Calculated properties

When monoclinic TlLiCd₃O₄ [Cm] is calculated with DFT (PBEsol) (remark: without LO-TO splitting), the maximum zone-center phonon frequency (no LO-TO splitting) is 520 cm-1.
We ran PET-OMAD-S (machine-learned potential) on TaNbCu3Ti3 [P4mm] and found that its G_VRH is 29.16 GPa, its E_VRH is 81.81 GPa, its c11 is 146.5 GPa, its c12 is 134.2 GPa, its c13 is 132.7 GPa and its c33 is 182.6 GPa.
We ran r2SCAN meta-GGA on tetragonal ordered Rb₀.₅K₀.₅LiSe [P4mm] (-3% (110) biaxial strain) and found that its perpendicular strain ε⊥ along the (110) normal is 1.343 %.
When tetragonal CoPb₂ [I4/mcm] is calculated with HSE06 hybrid DFT, the calculated electronic band gap is 0.00 eV.
When tetragonal YZn₂Ge [P4/mmm] (+2.4% (001) biaxial strain) is calculated with PET-OMAD-S (machine-learned potential), the lowest optical-branch frequency at the BZ center (negative for an imaginary mode) is 34.93 cm-1.
We ran WC on monoclinic ordered In₀.₂₅Ga₀.₂₅Al₀.₅P₀.₇₅As₀.₂₅ [Cm] and found that its atomic volume is 22.2 Å³/atom.
We ran DFT (PBEsol) on LaYPtGe [Amm2] and found that its Hill-averaged Poisson ratio is 0.333, its speed of sound (longitudinal, polycrystalline) is 3.854 km/s, its polycrystalline transverse sound velocity is 1.929 km/s and its ΘD (elastic) is 224.0 K.
When LaTeF [P63/mmc] is calculated with AM05, the harmonic average of the effective mass of holes over crystal directions is 0.390 m0, the G_VRH is 38.20 GPa, the E_VRH is 96.99 GPa, the c11 is 126.3 GPa and the c12 is 60.54 GPa.